DFT results

Task: estimate the r2SCAN-D4//ωB97X-D3(BJ) result for the gas-phase atomization of MoO to Mo + O (remark: not checked against measurements).
Answer: BDE at 0 K 5.34 eV

Q: What does r2SCAN-D4//ωB97X-D3(BJ) give for the reaction SOF(g) → SF(g) + O(g) (remark: not checked against measurements)?
A: The BDE at 0 K is 5.61 eV.

Task: estimate the CCSD(T)//ωB97X-D3(BJ) result for TiF2(NH2) → TiF2 + NH2 (gas phase) (remark: not checked against measurements).
Answer: BDE at 0 K 4.25 eV

Task: estimate the PBE0-D3(BJ)//ωB97X-D3(BJ) result for the gas-phase dissociation RuCl4 → RuCl3 + Cl (remark: not checked against measurements; a ground state's spin is unsure).
Answer: BDE at 0 K 2.44 eV

Task: estimate the r2SCAN-D4//ωB97X-D3(BJ) result for the gas-phase dissociation IrCp(CO)2 → Ir(CO)2 + Cp (remark: not checked against measurements).
Answer: BDE at 0 K 4.08 eV

Q: What does B2GP-PLYP-D3(BJ)//ωB97X-D3(BJ) give for the gas-phase dissociation MoMeCl5 → MoMeCl4 + Cl (remark: not checked against measurements)?
A: The BDE at 0 K is 1.55 eV.

Q: What does ωB97M-V//ωB97X-D3(BJ) give for MoO(NH2)2 → MoO(NH2) + NH2 (gas phase) (remark: not checked against measurements; a ground state's spin is unsure)?
A: The BDE at 0 K is 3.70 eV.

Task: estimate the B2GP-PLYP-D3(BJ)//ωB97X-D3(BJ) result for the gas-phase dissociation HfCpH3 → HfH3 + Cp (remark: not checked against measurements).
Answer: BDE at 0 K 5.12 eV

Q: What does ωB97M-V//ωB97X-D3(BJ) give for the gas-phase dissociation BH(OMe)2 → B(OMe)2 + H (remark: not checked against measurements)?
A: The BDE at 0 K is 4.61 eV.

Task: estimate the B2GP-PLYP-D3(BJ)//ωB97X-D3(BJ) result for the reaction TaO(OH)3(g) → Ta(OH)3(g) + O(g) (remark: not checked against measurements).
Answer: BDE at 0 K 8.16 eV

Task: estimate the B2GP-PLYP-D3(BJ)//ωB97X-D3(BJ) result for the gas-phase dissociation Rh(CO)(CNMe) → Rh(CO) + CNMe (CNMe: methyl isocyanide) (remark: not checked against measurements).
Answer: BDE at 0 K 1.92 eV

Q: What does B2GP-PLYP-D3(BJ)//ωB97X-D3(BJ) give for the gas-phase dissociation Fe(CO)3(NCMe) → Fe(CO)3 + MeCN (NCMe: acetonitrile) (remark: not checked against measurements; spin-contaminated)?
A: The BDE at 0 K is 0.89 eV.

Q: What does r2SCAN-D4//ωB97X-D3(BJ) give for the gas-phase dissociation TaH2 → TaH + H (remark: not checked against measurements; a ground state's spin is unsure)?
A: The BDE at 0 K is 2.91 eV.

Task: estimate the PBE0-D3(BJ)//ωB97X-D3(BJ) result for the gas-phase dissociation Cu(acac)(NCMe) → Cu(acac) + MeCN (NCMe: acetonitrile, acac: acetylacetonato) (remark: not checked against measurements).
Answer: BDE at 0 K 1.23 eV

Q: What does r2SCAN-D4//ωB97X-D3(BJ) give for the reaction AsCl2(NCO)(g) → AsCl(NCO)(g) + Cl(g) (remark: not checked against measurements)?
A: The BDE at 0 K is 3.19 eV.

Q: What does r2SCAN-D4//ωB97X-D3(BJ) give for the reaction MoSCl3(g) → MoSCl2(g) + Cl(g) (remark: not checked against measurements)?
A: The BDE at 0 K is 3.59 eV.

Q: What does CCSD(T)//ωB97X-D3(BJ) give for the gas-phase dissociation SnMe2I2 → SnMeI2 + CH3 (remark: not checked against measurements)?
A: The BDE at 0 K is 2.81 eV.

Task: estimate the PBE0-D3(BJ)//ωB97X-D3(BJ) result for the gas-phase dissociation MoCpH(CO) → MoCp(CO) + H (remark: not checked against measurements; a ground state's spin is unsure).
Answer: BDE at 0 K 2.59 eV

Task: estimate the PBE0-D3(BJ)//ωB97X-D3(BJ) result for the gas-phase dissociation ReO2(NMe2) → ReO2 + NMe2 (remark: not checked against measurements).
Answer: BDE at 0 K 4.32 eV

Task: estimate the CCSD(T)//ωB97X-D3(BJ) result for SiCl(NH3) → SiCl + NH3 (gas phase) (remark: not checked against measurements).
Answer: BDE at 0 K 0.81 eV

Q: What does PBE0-D3(BJ)//ωB97X-D3(BJ) give for CF3OCH3 → CF3 + OCH3 (gas phase) (parent molecule: methyl trifluoromethyl ether) (remark: not checked against measurements)?
A: The BDE at 0 K is 4.21 eV.

Q: What does PBE0-D3(BJ)//ωB97X-D3(BJ) give for Mg(SH)2 → Mg(SH) + SH (gas phase) (remark: not checked against measurements)?
A: The BDE at 0 K is 3.44 eV.

Q: What does CCSD(T)//ωB97X-D3(BJ) give for the gas-phase dissociation AlCpCl2 → AlCpCl + Cl (remark: not checked against measurements)?
A: The BDE at 0 K is 4.84 eV.

Q: What does r2SCAN-D4//ωB97X-D3(BJ) give for the gas-phase dissociation TaF4(OSiMe3) → TaF4 + OSiMe3 (remark: not checked against measurements)?
A: The BDE at 0 K is 5.37 eV.

Q: What does r2SCAN-D4//ωB97X-D3(BJ) give for the gas-phase dissociation InMe(OMe)2 → InMe(OMe) + OCH3 (remark: not checked against measurements)?
A: The BDE at 0 K is 2.80 eV.

Task: estimate the r2SCAN-D4//ωB97X-D3(BJ) result for the gas-phase dissociation InMe(Me-amd) → InMe + Me-amd (Me-amd: N,N'-dimethylacetamidinato) (remark: not checked against measurements).
Answer: BDE at 0 K 1.97 eV

Q: What does B2GP-PLYP-D3(BJ)//ωB97X-D3(BJ) give for the reaction Ir(O)H2(g) → Ir(O)H(g) + H(g) (remark: not checked against measurements)?
A: The BDE at 0 K is 2.85 eV.

Task: estimate the ωB97M-V//ωB97X-D3(BJ) result for the gas-phase dissociation IrCp(C2Me2)(CO) → IrCp(CO) + MeC≡CMe (C2Me2: 2-butyne) (remark: not checked against measurements; a ground state's spin is unsure).
Answer: BDE at 0 K 2.47 eV

Task: estimate the r2SCAN-D4//ωB97X-D3(BJ) result for Ir(PF3)2 → Ir(PF3) + PF3 (gas phase) (remark: not checked against measurements).
Answer: BDE at 0 K 1.77 eV

Task: estimate the PBE0-D3(BJ)//ωB97X-D3(BJ) result for B(SiH3) → B + SiH3 (gas phase) (remark: not checked against measurements; a structure keeps a stray imaginary mode).
Answer: BDE at 0 K 2.47 eV

Q: What does r2SCAN-D4//ωB97X-D3(BJ) give for the gas-phase dissociation HfCpH3 → HfCpH2 + H (remark: not checked against measurements)?
A: The BDE at 0 K is 3.25 eV.

Q: What does PBE0-D3(BJ)//ωB97X-D3(BJ) give for the reaction HfBr2(g) → HfBr(g) + Br(g) (remark: not checked against measurements; includes a large, rough spin-orbit shift)?
A: The BDE at 0 K is 4.63 eV.